Calculated properties

With HSE06, we obtain for Hf on Ga's site next to a vacancy of Ga in β-Ga2O3 (C2/m) (charge 0, spin 1, on the Ga site with 4 O at a mean 1.84 Å and the Ga site with 4 O at a mean 1.84 Å, about C2h symmetry, nucleus: O with 4 Ga at 1.88 to 2.10 Å, 2.77 Å from the atom with the most spin, mean of 4 alike) a Fermi contact hyperfine coupling a_iso of ¹⁷O of -1.78 MHz, an axial component of the ¹⁷O hyperfine tensor, (A∥ − A_iso)/2 of -2.17 MHz, a nuclear quadrupole coupling constant of ¹⁷O of -2.30 MHz, a η_Q of 0.40, a Voronoi spin population of the atom of 0.022 electrons and an integrated s spin density inside the atomic PAW sphere of 0.001 electrons.

With r2SCAN molecular dynamics, we obtain for the recoil ejection of O from the surface of fluorinated anatase TiO2(001), with 4.7 terminal F per nm² (individual trajectory of oxygen recoiling perpendicularly outward from 1.90 Å below the slab's highest atom, initial kinetic energy 13.44 eV, 3 O–Ti bonds to the surface, 0 K, 1.28 nm² cell) a peak restoring force on O of 6.55 eV/Å, a vertical rise Δz of O at maximum force of 1.43 angstrom, an exit angle relative to the surface normal as the oxygen breaks free of 35 °, a parallel kinetic energy E_∥ of O on clearing the surface of 0.20 eV, a slab kinetic energy as the O atom clears the surface of 1.60 eV and a max atomic displacement (slab atoms, at the time of O escape) of 1.11 angstrom.

With r2SCAN+rVV10, we obtain for the removal of one surface atom as ZnCl2(g) on amorphous InGaZnO4 with OH (rearranged, 5.2 HCl adsorbed per nm²) (1.16 nm² slab cell) (remark: not checked against measurements; a rebuilt layer, which a real surface needn't reach; an upper bound; one patch of a glass that a learned potential made) an E_removal (easiest site found, any ligands from the surface) of 2.89 eV.

With r2SCAN on HSE06 geometries, we obtain for In-site Na (Na_In) in zinc-blende indium phosphide (charge -1, spin 1/2, about C3v symmetry, nucleus: P with 3 In at 2.50 to 2.51 Å and 1 Na at 2.66 Å, 4.55 Å from the atom with the most spin, mean of 3 alike) a Voronoi spin population of the atom of 0.023 electrons.

Calculations on Ru(dmbd)(CO)3(ads) → Ru(CO)3(ads) + dmbd(ads) on Ru(0001) bearing 7.5 CO per square nanometre (1.59 nm² cell, dmbd: 2,3-dimethylbutadiene) with harmonic transition-state theory on optB88-vdW//rev-vdW-DF2 (remark: the same calculation in rev-vdW-DF2 missed its lab check on clean surfaces' barriers; DFT didn't follow the whole path; an earlier saddle may be higher; may be too fast, as any rise to the separated fragments isn't counted) yield a 200 °C forward rate constant, log10(k/s⁻¹) of -13.1, a 300 °C forward rate constant, log10(k/s⁻¹) of -8.7, a 400 °C forward rate constant, log10(k/s⁻¹) of -5.7 and a log10 of the reactive sticking probability at 300 °C, assuming no blocking by the layer of -3.0.

Calculations on Mo substituting for Al at the Σ5 (310)[001] symmetric tilt grain boundary in θ-CuAl2 (one solute atom per 0.91 nm²) with r²SCAN (remark: not checked against measurements) yield a Rice-Wang change in work of separation per solute atom, solute left in its as-cleaved position (negative if embrittling) of 0.93 eV, a change in the Griffith work of interfacial separation due to the solute (solute left at the site where cleavage finds it) of 0.16 J/m2 and a surface segregation energy from a substitutional site in bulk CuAl2, solute left at its as-cleaved site (negative if bound) of 0.37 eV.

Calculations on a Ga atom (bonded to 4 O; 3.62 Å from the defect) at an O vacancy holding two H (charge 0; as two H on metals; the missing O was bonded to 4 Zn; nearest metals Zn at 1.6 Å, Zn at 1.8 Å, Zn at 2.3 Å, Zn at 2.6 Å and Zn at 3.4 Å) in non-crystalline Ga-Zn oxide of metal composition Ga:Zn = 1:2 with r²SCAN (remark: such values missed their lab check; a learned potential made the glass) yield a C_Q(⁷¹Ga) of -13.1 MHz and an asymmetry parameter η of the electric field gradient tensor of 0.84.

Calculations on an In atom (bonded to 5 O; 2.24 Å from the defect) at an O vacancy (charge +2; the missing O was bonded to 1 In and 2 Zn; nearest metals In at 2.2 Å, Zn at 2.7 Å, Zn at 2.8 Å, Zn at 2.8 Å and Zn at 3.0 Å) in amorphous indium gallium zinc oxide with an atomic ratio of In:Ga:Zn = 5:1:6 with r²SCAN (remark: such values missed their lab check, which had only other elements; a learned potential made the glass; includes a lasting rearrangement of the glass; the sign means little, as η is near 1) yield a C_Q(¹¹⁵In) of 299 MHz and an asymmetry parameter η of the electric field gradient tensor of 0.95.

Calculations on the ligand transfer O* + SOF2 → O-SOF* + F*, which hands F to a top In atom (originally bonded to 5 O) on bare bixbyite In2O3(111) (1.78 nm² cell) with r2SCAN+rVV10 (remark: not checked against measurements; a higher saddle may lie on the way; a ligand has nearly transferred in the adsorbed state) yield an energy barrier from the adsorbed state of 1.09 eV and a highest overall barrier between any state and a later state on the energy profile of 1.09 eV.

With r²SCAN, we obtain for a Zn atom (bonded to 4 O; 3.98 Å from the defect) at an O vacancy holding one H (charge +1; as H on metal; the missing O was bonded to 2 In and 1 Ga; nearest metals In at 2.0 Å, Ga at 2.0 Å, In at 2.1 Å, Ga at 3.2 Å and Zn at 3.6 Å) in amorphous indium gallium zinc oxide with an atomic ratio of In:Ga:Zn = 2:1:2 (remark: such values missed their lab check; a learned potential made the glass; includes a lasting rearrangement of the glass) an electric quadrupole interaction constant C_Q(⁶⁷Zn) of 28.0 MHz and an asymmetry parameter η of the electric field gradient tensor of 0.49.

Calculations on the reaction Al(CH3)3* → Al(CH3)2* + CH3* on Al/Rh-terminated RhAl(110) precovered with 11.9 F per nm² (1.01 nm² cell) with RPBE//rev-vdW-DF2 (remark: the surface itself rearranges; the layer rearranges into a lower form than its reference; an adsorbed state may be short-lived; it may split as it lands; the layer has a lower arrangement that the search missed; the saddle has no imaginary mode on a rigid slab; counts from the reactant's rearranged layer; may include a further rebuilding of the surface) yield a transition-state energy relative to the adsorbed reactant of 0.00 eV.

Calculations on CdTe (F-43m) (in compression along [110], other stresses relaxed) with r²SCAN (remark: not checked against measurements; approximate; only a few wavevectors were tested) yield a Cauchy stress at the first lattice instability (elastic type) of 5.56 GPa and a critical engineering compressive strain ε_c for the first lattice instability of 11.3 %.

Calculations on a C dangling bond (backed by three Si) with added SH near the interface of Al2O3 on 4H-SiC(0001) (1.1 Å into the 4H-SiC from its (000-1) carbon-face interface with Al2O3 (interface 2)) with HISS (remark: one site in one model; the site was built around H, so may be tight; a lower structure may be missing; the passivant also bonds to other atoms; a nearby site is lower; a lower state of another sort isn't counted; its depth differs with its charge; not checked against measurements) yield a dissociation energy into the defect plus a free SH radical (positive if bound), charge 0 conserved of -0.28 eV, a binding energy (positive if bound) relative to a free SH radical (Fermi level at the VBM of 4H-SiC) of -0.28 eV and a binding energy (positive if bound) relative to a free SH radical (Fermi level at mid-gap of 4H-SiC) of -0.41 eV.

With rev-vdW-DF2, we obtain for Sc(Me-amd)Cp2 adsorbed on Sc/Si-terminated ScSi(010) (axes c < a < b) (Me-amd: N,N'-dimethylacetamidinate) (remark: an adsorbate's ring lies on the surface, and has nearly left its metal; some starts fell apart, so it may be short-lived) a ΔZPVE on adsorption of -0.01 eV, a net Bader charge of the adsorbate of -1.27 e, a work function shift on adsorption at 1 adsorbate per 1.6 nm² of -0.11 eV and a harmonic ν_max of the adsorbate of 3213 1/cm.

Calculations on interstitial H (charge +1; 5.4 Å into the Al0.25Ga0.75N from the interface at the N face (000-1) of Al0.25Ga0.75N; nearest its centre are H at 0.0 Å, N at 1.0 Å and Ga at 1.9 Å) in a stack of Al2O3 on (0001) Al0.25Ga0.75N with PBEsol on HSE06 geometries (remark: atoms' shifts narrowly missed their lab check; one small model of the interface; the glass has partly ordered) yield a defect-induced initial-state ΔE_B(N 1s) for one atom at a distance of 1.0 Å from the defect center of 0.83 eV, a defect-induced initial-state ΔE_B(Ga 2p) for one atom at a distance of 1.9 Å from the defect center of 1.33 eV, a defect-induced initial-state ΔE_B(Al 2p) for one atom at a distance of 2.3 Å from the defect center of 0.36 eV, a defect-induced initial-state ΔE_B(Ga 2p) for one atom at a distance of 2.3 Å from the defect center of 0.40 eV, a defect-induced initial-state ΔE_B(Ga 2p) for one atom at a distance of 2.6 Å from the defect center of 0.43 eV and an initial-state ΔBE(N 1s) due to the defect (avg. of 2 atoms, 2.6 Å from defect center) of 0.69 eV.

Calculations on a C atom (bonded to 2 H, N and C; one of 4 alike) of intact adsorbed Hf(NEtMe)4 on Al(111) (clean surface) (coverage = 0.69/nm2) with r2SCAN+rVV10 yield a shortest C–H bond length of 1.09 angstrom, a longest C–H bond length of 1.10 angstrom, a d_C-N of 1.49 angstrom, a C-C bond distance of 1.52 angstrom and a vertical distance above the highest heavy atom of the adsorbate-free surface of 3.4 angstrom.

With PBE0-D3(BJ)/SMD//B3LYP-D4, we obtain for the aqueous cleavage of the Si-O bond of Si(OH)F2-OH by HO2⁻ (keeping its O-O bond) (3 additional explicit water molecules, 1 M etchant, associative mechanism) (remark: this method missed its lab check) a Δ‡G at 25 °C (greatest increase from the reactants or any preceding local minimum, counting those off the path) of 87.4 kJ mol⁻¹ and a log10 k (Eyring, per bond, k in s⁻¹, 25 °C, 1 M etchant) of -2.5.

With r²SCAN, we obtain for the 18 O atoms (those within 4 Å of the defect) at an O vacancy holding two H (charge 0; as two H on metals; the missing O was bonded to 3 Ga; nearest metals Ga at 1.7 Å, Ga at 1.9 Å, Ga at 2.0 Å, Ga at 3.2 Å and Zn at 3.2 Å) in non-crystalline Ga-Zn oxide of metal composition Ga:Zn = 5:1 (remark: not checked against measurements; a learned potential made the glass; includes a lasting rearrangement of the glass) a mean initial-state O 1s core-level shift (CLS) in binding energy vs. the same atoms without the defect of 0.00 eV.

Calculations on an O atom (bonded to 1 Ga and 2 Zn at 1.85 to 1.98 Å) in non-crystalline Ga-Zn oxide of metal composition Ga:Zn = 1:5 (defect-free, melt-quenched sample 5) with LAK on r2SCAN geometries (remark: such values missed their lab check; a learned potential made the glass) yield a ¹⁷O quadrupolar coupling constant C_Q of 4.77 MHz.

With DD-PBE0 on HSE06 geometries, we obtain for a Ca–Sn defect pair (Ca_Ga–Sn_Ga) in wurtzite gallium nitride (P6_3mc, hexagonal) (charge +1, spin 1/2, about C1 symmetry, nucleus: Ga with 4 N at 1.92 to 1.99 Å, 1.99 Å from the atom with the most spin) a ⁶⁹Ga nuclear quadrupole coupling eQV_zz/h of 25.5 MHz and a Voronoi spin population of the atom of -0.005 electrons.

With PBEsol, we obtain for N-doped Au Σ5 (310)[001] symmetric tilt grain boundary (fcc) (A = 0.54 nm² per solute) (remark: the same calculation in r2SCAN missed its lab check) a minimum segregation energy over all sites, relative to an interstitial site in bulk Au (negative if bound) of -0.86 eV.

With r2SCAN+rVV10, we obtain for a C atom (in C10H28GeO2SbSi2; bonded to 3 H and C; one of 2 alike) of the adsorbed product of the step O-Ge(OEt)3* + Sb(SiMe3)3 → O-Ge(OEt)2(Sb(SiMe3)2)* + SiMe3(OEt) (earlier: Ge(OEt)4 binds at O-H and loses OEt as EtOH) on (101) surface of α-cristobalite SiO2 with a single-silanol density of 4.9 nm⁻² (coverage = 0.61/nm2) (remark: the product may have lower forms) a d_C-H of 1.09 angstrom, a C-C bond distance of 1.51 angstrom and a vertical distance above the highest heavy atom of the adsorbate-free surface of 1.8 angstrom.

Calculations on the reaction NH3(g) → NH2* + H* (dissociative adsorption; NH2 goes to the Sc atom and H to the N atom) at two bonded surface atoms (bare Sc and bare N) on clean GaN(10-10) surface (in-plane supercell area 1.32 nm²) with HSE06-D3(BJ)//r2SCAN+rVV10 (remark: r2SCAN+rVV10 missed its lab check on barriers) yield an energy barrier measured from the adsorbed state of 0.73 eV, a saddle-point energy relative to the separated reactants of -0.89 eV and a reverse barrier of 1.06 eV.

Calculations on a Ga atom (with a share of the trapped electrons; neighbours O at 1.86, 1.87 and 1.99 Å; nearest metal In at 2.64 Å; 4.09 Å from the defect) at interstitial H (charge -1; as a hydroxyl; nearest metals In at 2.5 Å, Ga at 2.6 Å, In at 2.6 Å, In at 2.7 Å and In at 3.3 Å) in non-crystalline In-Ga oxide of metal composition In:Ga = 2:1 with r²SCAN (remark: a learned potential made the glass; metals trap two of the electrons, and in HSE06 such forms are almost never as stable as charge +1) yield an additional s electron count in the atom's sphere compared with its defect-free value of 0.12.